one Ni atom on free-standing monolayer 1H-MoS2 with one S vacancy in the top face, under 4% biaxial tensile strain
functional: rev-vdW-DF2 on r2SCAN+rVV10 geometries
remark: not checked against measurements; assumes that the spin changes freely
barrier to pass through the sheet from where it lands (from above): 2.54 eV
barrier to pass through the sheet from where it lands (from below): 1.51 eV

gas-phase fragmentation of OsO2Cl⁺ to O⁺ and neutral OsOCl
functional: ωB97M-V//ωB97X-D3(BJ)
remark: not checked against measurements; includes a large, rough spin-orbit shift
dissociation energy at 0 K: 9.53 eV